Computed values

Q: What does r²SCAN+rVV10 give for the Hᵢ× defect in In₃Ga₅N₈ [#8] (32-atom supercell, referenced to the pure elements) (remark: doubtful: it includes the strain energy of another functional's geometry)?
A: The E_form is 1.8 eV.

Q: What does r²SCAN+SOC give for the Va_{Al}× defect in V₆AlSn [#200] (32-atom supercell, referenced to the pure elements)?
A: The E_form is 4.3 eV.

Q: What does r2SCAN give for a neutral Rb vacancy in Rb2KMnF6 [I4/m] (30-atom cell, from the pure elements)?
A: The E_form is 3.9 eV.

Q: What does LAK give for the Se_{Sn}× defect (next to 4 S and 2 Se) in a sheet of Sn₃S₂Se₄ (27-atom supercell, referenced to the pure elements) (remark: doubtful: it includes the strain energy of another functional's geometry)?
A: The E_form is 2.6 eV.

Task: estimate the PBEsol result for the Va_{Al}× defect (11-fold site) in Ir₃Al₄ [#166] (in the aluminum-rich limit, using a cell of 28 atoms).
Answer: E_form 3.8 eV

Task: estimate the HSE06 result for the Te_{As}× defect in Sr₄As₂Te [#141] (28-atom supercell, referenced to the pure elements) (remark: doubtful: it includes the strain energy of another functional's geometry).
Answer: E_form -0.1 eV

Task: estimate the HSE06 result for the Va_{Ba}× defect (13-fold site) in Ba₃SnO [#74] (30-atom supercell, referenced to the pure elements) (remark: doubtful: it includes the strain energy of another functional's geometry).
Answer: E_form 2.0 eV

Task: estimate the PBEsol result for the Va_{As}× defect in Zr₃Ni₄Sb₂As₂ [#42] (33-atom supercell, referenced to the pure elements).
Answer: E_form 5.0 eV

Task: estimate the MACE-MPA-0 (machine-learned potential) result for the Va_{O}× defect (site 3 of 3) in Eu₂SO₆ [#15] (36-atom supercell, referenced to the pure elements).
Answer: E_form 1.3 eV

Q: What does PBEsol give for the Va_{Al}× defect in TiFe₃Al₂ [#123] (24-atom supercell, referenced to the pure elements)?
A: The E_form is 3.7 eV.

Q: What does WC give for the Va_{Sc}× defect in Sc₂HfB₆ [#191] (27-atom supercell, referenced to the pure elements) (remark: doubtful: it includes the strain energy of another functional's geometry)?
A: The E_form is 5.6 eV.

Task: estimate the r2SCAN result for a neutral Cd vacancy (site 4 of 6) in Cd6STe5 [P3m1] (36-atom cell, from the pure elements).
Answer: E_form 2.8 eV